rhombohedral Pb5S2Se2Te [R3m] by HISS (remark: without LO-TO splitting) → highest Γ-point phonon frequency 230 cm-1
InGa5As6 [P31m] by DFT-PBEsol (remark: without LO-TO splitting) → highest Γ-point phonon frequency 267 cm-1